{"compound": "Y4SnBiS2", "space_group": "P2/m, monoclinic", "method": "PET-OMAD-S (machine-learned potential)", "wavenumber of the lowest-lying optical phonon at the Brillouin zone centre (negative if imaginary) [cm⁻¹]": 61.34}
{"compound": "Ta2CrMn3", "space_group": "R-3m", "system": "spins 120° order", "method": "GGA-PBEsol", "largest on-site spin moment [μ_B]": 0.011, "energy relative to the ferromagnetically initialized state [meV per Mn atom]": 11.55}
{"compound": "LaLuCu2O6", "space_group": "R32, rhombohedral", "method": "WC", "remark": "doubtful: it includes the strain energy of another functional's geometry", "ΔE_f [eV per atom]": -2.17}
{"compound": "Mn2MoN", "space_group": "R3m", "system": "-1% biaxial strain in the (11-20) plane", "method": "GGA-PBEsol", "density of electronic states g(E) within roughly 0.2 eV on either side of the Fermi level [states/eV per atom]": 1.021, "average band velocity magnitude at E_F [10⁵ m/s]": 2.578, "degree of spin polarisation around E_F [%]": -5.66, "largest on-site spin moment [μ_B]": 0.922, "elastic strain energy [meV/atom]": 2.994, "average in-plane stress (σ_xx + σ_yy)/2 (tensile > 0) [GPa]": -4.821}
{"compound": "Be3HgSe4", "space_group": "P-43m, cubic", "method": "HLE17", "electron band mass [m₀]": 0.19}
{"compound": "Ba2PtPdSn4", "space_group": "Amm2, orthorhombic", "method": "r²SCAN", "computed band gap E_g [eV]": 0.00}
{"compound": "MgHgSe2", "space_group": "C2/c", "method": "SCAN+rVV10", "computed band gap E_g [eV]": 1.90}
{"compound": "La3Pd4Hg4", "space_group": "Immm, orthorhombic", "method": "SevenNet-0 (machine-learned potential)", "ΔE_f [eV per atom]": -0.62}
{"compound": "Ba3ZnSe4", "space_group": "R-3c, rhombohedral", "system": "+1.6% [0001] uniaxial strain, lateral dimensions fixed", "method": "evGW@r2SCAN", "strong-absorption onset (α = 10 μm⁻¹) [eV]": 3.945, "reflectance at 589 nm [%]": 15.08, "refractive index at a wavelength of 589 nm": 2.269, "optical extinction coefficient at a wavelength of 589 nm": 0.000, "refractive index at a wavelength of 193 nm": 2.798, "optical extinction coefficient at a wavelength of 193 nm": 1.491}
{"compound": "Fr3KBr4", "space_group": "Cmmm, orthorhombic", "system": "uniaxial strain ε = +3% along [010]", "method": "v2-sregTM", "remark": "doubtful", "hole effective mass (harmonic mean over directions) [m₀]": 1.509}
{"compound": "LaCeCu2Ge2", "space_group": "P-6m2, hexagonal", "method": "MACE-MPA-0 (machine-learned potential)", "elastic tensor component C44 [GPa]": 37.03, "VRH Poisson's ratio": 0.271, "speed of sound (longitudinal, polycrystalline) [km s⁻¹]": 4.052, "aggregate shear-wave velocity V_S [km s⁻¹]": 2.272, "elastic-constant Debye temperature T_D [K]": 270.9}
{"compound": "CsRbNbCl4Br2", "space_group": "I-4m2, tetragonal", "system": "uniaxial strain ε = -3% along [001]", "method": "r²SCAN", "average volume per atom [A^3/atom]": 31.0}